DFT results

compound & case & functional & remark & out-of-plane electric field in the film (negative when opposite to the polarization) [MV/cm] \\
\hline
a shorted capacitor of tetragonal (P4mm) PbZr0.5Ti0.5O3 (001) between Pd(001) electrodes & 16 cation planes thick, ending in (Zr,Ti)O2 below and PbO above, ordered alloy, fcc Pd strained to fit the film, single domain, polarized toward the top interface & PBEsol on r2SCAN+rVV10 geometries & not checked against measurements; sensitive to the k-mesh; sensitive to spin & 0.8 \\
zero-bias junction of FE Hf0.5Zr0.5O2(001) (Pca2_1) with Ti-terminated TiN(111) on both sides & tFE = 10 cation layers, ordered cations, B1-TiN strained to the FE lattice, abrupt monodomain model, P vs. cubic fluorite & r2SCAN+rVV10 & not checked against measurements; the film became distorted at an interface & -2.1 \\
a shorted capacitor of polar (Pca21) Hf0.5Zr0.5O2 (001) between Si-ended CoSi2(001) electrodes & 8 cation planes thick, ordered alloy, fluorite-type CoSi2 strained to fit the film, abrupt single-domain model, polarization counted from cubic fluorite, with 1/2 O removed and 1/2 N added for each outermost cation at its top interface, polarized away from the top interface & LDA on r2SCAN+rVV10 geometries & not checked against measurements; the electrode is strained by up to 5.1% & 0.1 \\
(001)-oriented polar orthorhombic Hf0.5Zr0.5O2 (space group Pca2_1) between short-circuited (110)-oriented molybdenum electrodes & thickness 8 cation planes, ordered alloy, bcc Mo electrodes strained onto the film, abrupt single-domain, P with respect to cubic fluorite, top interface with its first electrode layer replaced by Ti, P directed toward the top & LDA on r2SCAN+rVV10 geometries & not checked against measurements; a band edge is near the Fermi level in r2SCAN+rVV10, so carriers may spill into the film & -5.3 \\
MFM capacitor at 0 V (ferroelectric: Pca21 Hf0.5Zr0.5O2 (001), both electrodes: Ni (001)) & 10 cation layers thick, ordered alloy, fcc Ni strained to match the film, abrupt interfaces, single domain, polarization relative to cubic fluorite & r2SCAN+rVV10 & not checked against measurements & 2.1 \\
CoAl(110)/Pca2_1-ZrO2(001)/CoAl(110) heterostructure under short-circuit boundary conditions & sharp-interface monodomain model, 8 cation planes, CoAl (CsCl prototype) strained to the film's in-plane cell, cubic fluorite reference for P & PBEsol on r2SCAN+rVV10 geometries & not checked against measurements; the electrode is strained by up to 6.5%; sensitive to spin & 6.0 \\
short-circuited asymmetric capacitor of tetragonal PbTiO3 (001) (P4mm) on SrRuO3(001) with SrO termination, topped by Ir(001) & TiO2-ended film 17 cation planes thick, cubic perovskite SrRuO3 and fcc Ir in-plane matched to the film, abrupt single-domain, down-polarized state reached by spontaneous switching from up & LDA on r2SCAN+rVV10 geometries & not checked against measurements; carriers spilled into the film in r2SCAN+rVV10, so barriers and fields reflect a pinned band edge, not the interface & -1.8 \\
tetragonal P4mm BaTiO3(001) ferroelectric capacitor with Pt(001) electrodes under short-circuit boundary conditions & 17 cation planes thick, ending in TiO2, fcc Pt strained to fit the film, abrupt single-domain model, with Hf in place of all the outermost cations at its top interface, polarized toward the top interface, reached by spontaneous reversal from the opposite polarity & r2SCAN+rVV10 & not checked against measurements & 0.6 \\
(001)-oriented polar orthorhombic ZrO2 (space group Pca2_1) between short-circuited (110)-oriented molybdenum electrodes & 8 cation planes thick, bcc Mo strained to fit the film, abrupt single-domain model, polarization counted from cubic fluorite, with 1/2 O added and 1/2 H added for each outermost cation at its top interface, polarized away from the top interface & LDA on r2SCAN+rVV10 geometries & not checked against measurements & 0.7 \\
tetragonal P4mm PbTiO3(001) ferroelectric capacitor with Pt(001) electrodes under short-circuit boundary conditions & thickness 17 cation planes, TiO2 ends, fcc Pt electrodes strained to the ferroelectric, ideal sharp monodomain model, complete Al replacement of the top interface's outermost cations, P pointing toward the top interface & r2SCAN+rVV10 & not checked against measurements; carriers spilled into the film in r2SCAN+rVV10, so barriers and fields reflect a pinned band edge, not the interface & -2.8 \\
a shorted capacitor of polar (Pca21) HfO2 (001) between Co-ended CoSi2(001) electrodes & 8 cation planes thick, fluorite-type CoSi2 strained to fit the film, abrupt single-domain model, polarization counted from cubic fluorite & self-consistent HSE06 on r2SCAN+rVV10 geometries & not checked against measurements; the electrode is strained by up to 5.6%; sensitive to the k-mesh; a hybrid is unreliable in the metal & 10.4 \\
(111)-oriented polar orthorhombic HfO2 (space group Pca2_1) between short-circuited (0001)-oriented rhenium electrodes & 6 cation monolayers, misfit taken up by straining the hcp Re, atomically abrupt interfaces, no domain walls, polarization referred to the cubic fluorite structure & PBEsol on r2SCAN+rVV10 geometries & not checked against measurements & 1.2 \\